Calculated properties

Within PBEsol, orthorhombic Au2Mn [Immm] (with the lattice vectors of MnPt2) is found to have a lowest optical phonon at the zone centre (negative if imaginary) of 109.0 cm⁻¹.

Al3BN2P2 [P-4m2] was studied in r2SCAN (remark: doubtful), where its mean electron effective mass equals 0.37 m_e.

Within r2SCAN, trigonal Ni2Pt7 [P-31m] (pressurized to 2.5 GPa) is found to have a change in volume of -0.989 %.

Within r2SCAN+rVV10, MoTe2 [P-6m2] (+1% biaxial strain in the (0001) plane) is found to have an energy relative to the unstrained cell of 2.253 meV/atom and a mean in-plane stress, positive in tension of 1.365 GPa.